Calculated properties

## bare Co(0001), reaction Ru(tmm)(CO)3 → C7H5O3Ru* + H* (by C-H scission; Ru(tmm)(CO)3 = tricarbonyl(trimethylenemethane)ruthenium), 0.84 nm² cell
RPBE//r2SCAN+rVV10 results
remark: r2SCAN+rVV10 missed its lab check on barriers
transition-state energy (relative to the separated reactants): 0.50 eV

## a-Si3N4 with 4.3 NH2/nm² and 4.3 NH/nm², reaction N-H* + Hf(NMe2)4 → N-Hf(NMe2)3* + HNMe2 (Hf(NMe2)4 = tetrakis(dimethylamido)hafnium) at a full inhibitor layer of butanoic acid (bound by nPrCOOH + NH2* → C4H7O2* + NH3; 4.3 per nm²), simulation cell cross-section 1.16 nm²
optB88-vdW//r2SCAN+rVV10 results
remark: not checked against measurements; from a constrained structure, not a true saddle; its edge-sharing tetrahedra may be unusually reactive; one patch of a glass that a learned potential made; the slab has a lower form
transition-state energy (relative to the separated reactants): 4.15 eV
activation barrier (from the adsorbed state): 5.18 eV
shift of the transition-state energy by the inhibitor (inhibited less uninhibited surface, each at its best site): 5.09 eV

## pristine (100) surface of TiN, reaction [C4H4N]* + Ru(tmm)(CO)3 → [C4H4N]Ru(tmm)(CO)2* + CO (Ru(tmm)(CO)3 = tricarbonyl(trimethylenemethane)ruthenium) at a full inhibitor layer of pyrrole (bound by pyrrole → C4H4N* + ½ H2; 3.9 per nm²), simulation cell cross-section 1.78 nm²
r2SCAN+rVV10 results
remark: not checked against measurements; a higher saddle may lie on the way; from a constrained structure, not a true saddle
transition-state energy (relative to the separated reactants): 1.51 eV
activation barrier (from the adsorbed state): 2.55 eV

## bare W(110) slab, reaction HfCp(OMe)3 → Hf(C5H5)(OMe)2* + OMe* (HfCp(OMe)3 = (cyclopentadienyl)trimethoxohafnium) at a full inhibitor layer of acetic acid (bound by AcOH → C2H3O2* + ½ H2; 7.4 per nm²), simulation cell cross-section 1.48 nm²
rev-vdW-DF2//r2SCAN+rVV10 results
remark: not checked against measurements; from a constrained structure, not a true saddle
transition-state energy (relative to the separated reactants): 6.76 eV
activation barrier (from the adsorbed state): 7.23 eV
shift of the transition-state energy by the inhibitor (inhibited less uninhibited surface, each at its best site): 9.53 eV

## model SiOCH: methylated a-SiO2, 2.8 Si-CH3 nm⁻², 1.4 OH nm⁻², reaction O-[C4H12NSi]* + HfCl4 → O-HfCl3* + [C4H12NSi]Cl at a full inhibitor layer of bis(dimethylamino)dimethylsilane (bound by SiMe2(NMe2)2 + H* → SiC4H12N* + C2H7N; 0.7 per nm²), simulation cell cross-section 1.45 nm²
HSE06-D3(BJ)//r2SCAN+rVV10 results
remark: not checked against measurements; one patch of a glass that a learned potential made; the slab may have a lower form
transition-state energy (relative to the separated reactants): 1.33 eV
activation barrier (from the adsorbed state): 2.01 eV
reaction energy (from the separated reactants to the adsorbed products): -0.80 eV
reaction energy (from the separated reactants to the separated products): 0.07 eV

## a-HfO2 slab with 6.7 surface OH per nm², reaction [C5H7O2]* + Hf(NMe2)4 → NMe2* + [C5H7O2]Hf(NMe2)3* (Hf(NMe2)4 = tetrakis(dimethylamido)hafnium) at a full inhibitor layer of acetylacetone (enol) (bound by Hacac + OH* → C5H7O2* + H2O; 3.3 per nm²), simulation cell cross-section 1.19 nm²
rev-vdW-DF2//r2SCAN+rVV10 results
remark: not checked against measurements; from a constrained structure, not a true saddle; one patch of a glass that a learned potential made
transition-state energy (relative to the separated reactants): 1.61 eV
activation barrier (from the adsorbed state): 2.24 eV

## bare Ru(0001) slab, reaction HfCp(NMe2)3 → C11H22HfN3* + H* (by C-H scission; HfCp(NMe2)3 = (cyclopentadienyl)tris(dimethylamido)hafnium) at a full inhibitor layer of methanethiol (bound by MeSH → CH3S* + ½ H2; 6.3 per nm²), simulation cell cross-section 1.57 nm²
r2SCAN+rVV10 results
remark: not checked against measurements; an unconfirmed saddle; the inhibitors move aside, over an unknown barrier
transition-state energy (relative to the separated reactants): 1.01 eV
activation barrier (from the adsorbed state): 1.71 eV
shift of the transition-state energy by the inhibitor (inhibited less uninhibited surface, each at its best site): 4.07 eV

## amorphous Al2O3 with 7.2 OH per nm², reaction O-H* + Hf(NMe2)4 → O-Hf(NMe2)3* + HNMe2 (Hf(NMe2)4 = tetrakis(dimethylamido)hafnium) at a full inhibitor layer of acetic acid (bound by AcOH + OH* → C2H3O2* + H2O; 5.4 per nm²), less one molecule per cell,, 1.11 nm² cell
rev-vdW-DF2//r2SCAN+rVV10 results
remark: not checked against measurements; from a constrained structure, not a true saddle; one patch of a glass that a learned potential made; the reference layer relaxed to a lower form; the slab has a lower form
transition-state energy (relative to the separated reactants): 1.61 eV
activation barrier (from the adsorbed state): 2.49 eV